DFT results

PBE gives Sr2HfZrO6 [Amm2] (at 4 GPa) a maximum first-shell bond length around zirconium of 2.092 Å and a relative volume change of -2.526 %.

r²SCAN gives Hf3ZrO8 [Amm2] (+1% uniaxial strain along [001]) a maximum first-shell bond length around zirconium of 2.068 Å and an average lateral strain of -0.102 %.

PBEsol gives MgHfZr2 [Pmm2, #25] (under an applied pressure of 8 GPa) a maximum first-shell bond length around zirconium of 3.108 Å and a relative volume change of -7.950 %.

PBEsol gives Bi2ZrWO8 [C2, #5] ((010) biaxial strain, ε = -2.4%) a maximum first-shell bond length around zirconium of 2.267 Å and a relative change in the (010) interplanar spacing of 2.428 %.

PBEsol gives ZrTi7N8 [C2/m, #12] ((001) biaxial strain, ε = -0.5%) a maximum first-shell bond length around zirconium of 2.184 Å and a relative change in the (001) interplanar spacing of 0.365 %.

PBEsol predicts that Cr3Hf2ZrN6 [Amm2, #38] (under an applied pressure of 8 GPa) has a maximum first-shell bond length around zirconium of 2.296 Å and a relative volume change of -2.872 %.

PBEsol predicts that BaSrZr2O6 [Amm2, #38] ((001) biaxial strain, ε = -1%) has a maximum first-shell bond length around zirconium of 2.110 Å and a relative change in the (001) interplanar spacing of 0.788 %.

PBEsol predicts that Zr2HfTiO8 [Immm, #71] has a maximum first-shell bond length around zirconium of 2.106 Å.

PBEsol gives HfZr2TiSi4 [Pm] (+0.8% biaxial strain in the (100) plane) a maximum first-shell bond length around zirconium of 2.929 Å and a relative change in the (100) interplanar spacing of -0.411 %.

r²SCAN+D3(BJ) gives Zr2Se3Te [Cm, #8] ((100) biaxial strain, ε = -1%) a maximum first-shell bond length around zirconium of 2.900 Å and a relative change in the (100) interplanar spacing of 0.454 %.

PBEsol gives HfZr3O8 [Cmmm, #65] a maximum first-shell bond length around zirconium of 2.197 Å.

r²SCAN gives Zr2TiGeO8 [Cm, #8] ((010) biaxial strain, ε = -3.6%) a maximum first-shell bond length around zirconium of 2.200 Å and a relative change in the (010) interplanar spacing of 3.050 %.

PBEsol predicts that HfZrN [Cmmm] (at 4 GPa) has a maximum first-shell bond length around zirconium of 2.234 Å and a relative volume change of -1.911 %.

PBEsol gives HfZr2TaSi4 [Pmmm, #47] (under an applied pressure of 1.5 GPa) a maximum first-shell bond length around zirconium of 3.036 Å and a relative volume change of -1.143 %.

PBE gives ZrTiH2 [Pm, #6] ((001) biaxial strain, ε = -1.5%) a maximum first-shell bond length around zirconium of 2.046 Å and a relative change in the (001) interplanar spacing of 1.327 %.

PBE predicts that ZrNbTi2O8 [C222] has a maximum first-shell bond length around zirconium of 2.132 Å.

PBEsol gives ZrNb3 [Cmmm, #65] ((001) biaxial strain, ε = +2.4%) a maximum first-shell bond length around zirconium of 3.423 Å and a relative change in the (001) interplanar spacing of -3.441 %.

PBEsol gives ZrGe3Si2N8 [C2, #5] ((001) biaxial strain, ε = -3%) a maximum first-shell bond length around zirconium of 2.041 Å and a relative change in the (001) interplanar spacing of 1.755 %.

PBEsol predicts that ZrPt3Si3Ge [Pm, #6] ((001) biaxial strain, ε = -2%) has a maximum first-shell bond length around zirconium of 3.329 Å and a relative change in the (001) interplanar spacing of 2.796 %.

PBEsol predicts that ZrPtGe2 [Pmn21] (+1.2% biaxial strain in the (010) plane) has a maximum first-shell bond length around zirconium of 3.193 Å and a relative change in the (010) interplanar spacing of -1.506 %.

PBE gives ZrAlB4 [Pmmm] (+2% biaxial strain in the (001) plane) a maximum first-shell bond length around zirconium of 2.530 Å and a relative change in the (001) interplanar spacing of -0.794 %.

PBE predicts that Hf7ZrC8 [C2/m] (at 2.5 GPa) has a maximum first-shell bond length around zirconium of 2.332 Å and a relative volume change of -1.024 %.

r²SCAN gives ZrNb2N3 [Immm, #71] ((001) biaxial strain, ε = +2%) a maximum first-shell bond length around zirconium of 2.264 Å and a relative change in the (001) interplanar spacing of -1.878 %.

PBEsol predicts that Zr4Cr3N7 [C2/m, #12] (under uniaxial strain of -3% in the [100] direction) has a maximum first-shell bond length around zirconium of 2.275 Å and an average lateral strain of 0.702 %.

PBEsol gives MgLa2ZrO6 [P21/c] (-0.75% uniaxial strain along [100]) a maximum first-shell bond length around zirconium of 2.094 Å and an average lateral strain of 0.250 %.

PBEsol gives PbZrO3 [Amm2, #38] ((001) biaxial strain, ε = +3%) a maximum first-shell bond length around zirconium of 2.193 Å and a relative change in the (001) interplanar spacing of -2.721 %.

PBE gives Zr3TiN4 [Pmmm, #47] a maximum first-shell bond length around zirconium of 2.308 Å.

r²SCAN gives Co6HfZr2Si6 [C2/m, #12] ((001) biaxial strain, ε = +1.6%) a maximum first-shell bond length around zirconium of 3.081 Å and a relative change in the (001) interplanar spacing of -0.983 %.

PBE predicts that HfZrO4 [Pc] (+2.25% biaxial strain in the (010) plane) has a maximum first-shell bond length around zirconium of 2.331 Å and a relative change in the (010) interplanar spacing of -1.478 %.

PBEsol gives Zr2SiGe [Pmn21, #31] a maximum first-shell bond length around zirconium of 2.986 Å.

PBE gives ZrTa2TiSi4 [Pmm2, #25] a maximum first-shell bond length around zirconium of 3.090 Å.

PBEsol predicts that Pb2ZrTiO6 [Amm2, #38] has a maximum first-shell bond length around zirconium of 2.316 Å.